crystal & space group & method & remark & mixing enthalpy with respect to I4mm MoAlSb and I4mm MoGaSb [meV atom⁻¹] \\
\hline
AlGa$_{2}$Mo$_{3}$Sb$_{3}$ & Fmm2, no. 42 & DFT-LDA & doubtful: it includes the strain energy of another functional's geometry & 1.597 \\